HSE06 gives Fe at the Y position (Fe$_{Y}$) in YAG (Y$_3$Al$_5$O$_{12}$) (Ia$\bar{3}$d) a d$_{min}$(Fe–O), q = -1 of 2.19 Å, a magnitude of the Fe displacement from its lattice site for defect charge -1 of 0.23 Å, a d$_{min}$(Fe–O), q = -2 of 2.17 Å and a magnitude of the Fe displacement from its lattice site for defect charge -2 of 0.46 Å.